amorphous Ga-Zn mixed oxide with a molar Ga-to-Zn ratio of 1:5, O atom (bonded to 4 Zn; 3.17 Å from the defect) at an O vacancy (charge 0; the missing O was bonded to 4 Zn; nearest metals Zn at 1.6 Å, Zn at 1.7 Å, Zn at 1.7 Å, Zn at 2.0 Å and Zn at 3.1 Å) by LAK on r²SCAN geometries (remark: such values missed their lab check; a learned potential made the glass) → ¹⁷O C_Q -2.15 MHz
hydroxyl-terminated wurtzite ZnO(0001) with bridging OH at a surface density of 5.6 nm⁻², surface O atom (bonded to Zn, and to C of the adsorbate; accepting an H bond from O; 0.6 Å above the adsorbate-free surface's top heavy atom) beside intact adsorbed CO2, adsorption density 0.92 nm⁻² by r²SCAN+rVV10 (remark: the slab has an unscreened polarization field; a bond of the surface opens) → O-Zn bond distance 2.02 Å, O–C bond length to the adsorbate 1.32 Å, H···acceptor distance of the hydrogen bond accepted from O 1.56 Å
α-Al2O3 [R-3c], Cr_Al defect, charge -2, spin 5/2, about C3 symmetry, nucleus: Al with 6 O at 1.78 to 2.00 Å, 3.85 Å from the atom with the most spin, mean of 3 alike by HSE06 hybrid DFT (remark: the isotropic part lacks core polarization) → isotropic hyperfine parameter a for ²⁷Al 1.34 MHz, ²⁷Al dipolar hyperfine coupling b (A∥ = a_iso + 2b) 0.34 MHz
cubic Y2O3, V_Y defect, at the Y site with 6 O neighbors (average distance 2.28 Å), spin moment 2 μB in the +1 charge state and 1 μB in the 0 charge state by HSE06 hybrid DFT (remark: such values missed their lab check) → lattice relaxation energy in charge state +1, starting from the relaxed structure of charge state 0 0.89 eV, dimensionless Huang–Rhys coupling constant S for the defect relaxing in charge state +1 from its charge 0 geometry 23, effective mode energy in charge state +1, one-dimensional +1/0 configuration coordinate 32 meV, lattice relaxation energy in charge state 0, starting from the relaxed structure of charge state +1 1.31 eV, dimensionless Huang–Rhys coupling constant S for the defect relaxing in charge state 0 from its charge +1 geometry 32, effective mode energy in charge state 0, one-dimensional +1/0 configuration coordinate 36 meV
HfC [Fm-3m], Cl migration by the interstitial mechanism, at rest Cl takes a site of C and pushes that atom out, under 1 bar each of HCl and H2, as if the solution stayed dilute and no compound formed by r²SCAN+rVV10 + harmonic transition-state theory on rescaled r²SCAN geometries and vibrations (remark: not checked against measurements; a lower path may have been missed) → base-10 logarithm of the permeability in atoms per meter per second at 100 °C -124.2, base-10 logarithm of the permeability in atoms per meter per second at 400 °C -61.4, base-10 logarithm of the permeability in atoms per meter per second at 800 °C -32.1
Ta(CH3)2(NH)Cl2(ads) → Ta(CH3)2NCl2(ads) + H(ads) on ε-TaN(10-11) (N termination) by rev-vdW-DF2 (remark: this method missed its lab check; the barrier may be far too high, as the path may not begin at the reactant's lowest pose) → Ea from the adsorbed reactant 0.95 eV
a-Ta2O5 with OH coverage of 4.7 nm⁻², C atom (in C9H17N2Zr; bonded to 3 H and N; one of 4 alike) of the adsorbed product of the step O-H* + ZrCp(NMe2)3 → O-Zr(C5H5)(NMe2)2* + HNMe2, adsorption density 0.79 nm⁻² by PBEsol ΔSCF on r²SCAN+rVV10 geometries (remark: not checked against measurements; one small patch, and a learned potential made the glass; the surface is metastable, as it has a lower form; the product may have lower forms) → ΔBE(C 1s) relative to C bound to 3 H and N in CpZr(NMe2)3 vapor -0.23 eV
a bilayer of GaSe-type Ga2SSe (S-Ga-Ga-Se from the bottom) in AbbA CbbC stacking, sites lettered from the bottom, anions in capitals by DFT-LDA (remark: not checked against measurements) → E_VBM − E_vac (top side) -5.604 eV, energy of the conduction band bottom with the top-side vacuum level set to zero -3.907 eV
amorphous In-Zn oxide (In:Zn = 5:1), O atom (bonded to 2 In and 1 Zn at 1.89 to 2.15 Å), defect-free, quenched sample 7 by r2SCAN meta-GGA (remark: such values missed their lab check; a learned potential made the glass) → ¹⁷O C_Q 5.46 MHz, asymmetry parameter η of the electric field gradient tensor 0.40
anatase TiO2, V_Ti defect, net magnetization 1 μB (q = -1), 0 μB (q = -2), metastable geometry for q = -2 by HSE06 + one-dimensional multiphonon theory (remark: one charge is never the lowest (negative U); such values missed their lab check badly, and real capture can be far faster) → direct NMP electron capture cross section, 300 K, charge state -1 1.9e-16 cm², direct NMP electron capture cross section, 150 K, charge state -1 1.8e-16 cm², direct NMP electron capture cross section, 450 K, charge state -1 1.8e-16 cm², Cn (300 K, direct multiphonon capture, defect charge q = -1 before capture) 2.4e-09 cm³/s, apparent activation energy for thermally activated electron capture, from σn(T) near 300 K, capture at charge -1 0.00 eV
otherwise unpassivated GaN(11-20) surface, reaction Cl* + H* → HCl(g) (recombinative desorption) at two bonded surface atoms (Ga-Cl and N-H), A = 1.14 nm² per surface cell by ωB97M-V//r²SCAN+rVV10 (remark: r2SCAN+rVV10 missed its lab check on barriers; other bonds change too; the saddle covers only part of the step) → reaction barrier 2.08 eV, Ea,rev (from an intermediate) 2.08 eV, overall reaction barrier, maximum energy rise from any state to a subsequent state, including product desorption 2.45 eV
otherwise clean AlAs(110), reaction CH3* → CH2* + H* (decomposition of an adsorbed fragment; the group's H moves to a surface Al atom that is two bonds from its site, and its C atom bonds to a surface As atom that is bonded to its site) at two bonded surface atoms (Al-CH3 and As-H), 1.36 nm² cell by r²SCAN+rVV10 (remark: this method missed its lab check on barriers) → energy barrier 3.04 eV, Ea,rev 1.78 eV
tetragonal Mg1 Se2 Zn1 [P-4m2], Na_Mg defect, chemically ordered alloy by HSE06 hybrid DFT (remark: the host's gap may be too narrow; not checked against measurements) → E(+/−) - E_VBM 0.50 eV, E_CBM - E(+/−) 2.44 eV
antipolar Pbca phase of HfO2 with Ca and Ta substituted on 3.12% and 6.25% of the cation sites, respectively, fully relaxed Hf29Ta2CaO64 supercell, one special quasi-random structure by r2SCAN meta-GGA (remark: not checked against measurements) → total energy difference with respect to the polar Pca2_1 polymorph -15.8 meV per formula unit
GaP:Mg (F-43m, N_Mg = 7.7×10²⁰ cm⁻³, 3.12% of Ga sites), non-SOC calculation, ordered array of neutral impurities, host at its undoped r2SCAN lattice constants by TASK on r²SCAN geometries (remark: the same calculation in HSE06 missed its lab check) → theoretical doped-minus-undoped band gap difference using the host-like band edges -0.011 eV
amorphous TeO2, reaction Te-O + HF → Te-F + H-O of one molecule with one Te-O bond, at one 2.13 Å bond picked for a low transition state, with the attacked Te bonded to 4 O, and the leaving O to 2 Te at an angle of 112° to the bond by r²SCAN+rVV10 (remark: this method missed its lab check on reaction energies; a learned potential made the glass; the molecule splits at another bond first) → Gibbs energy of reaction ΔrG (25 °C, all partial pressures 1 bar) -0.29 eV, Gibbs energy of reaction ΔrG (400 °C, all partial pressures 1 bar) 0.26 eV, Gibbs energy of reaction ΔrG (900 °C, all partial pressures 1 bar) 0.96 eV